DFT results

Formula & System & Theory & Remark & Shortest F_ads–Ta_surf bond distance [Å] \\
\hline
F2 adsorbed on bare θ-TaN(0001), ending in Ta & coverage 1.12 per nm², reacted: split into 2 × F (on Ta), 1 F-F bond opened & vdW-DF2 & the surface is metastable, as it has a lower form & 2.24 \\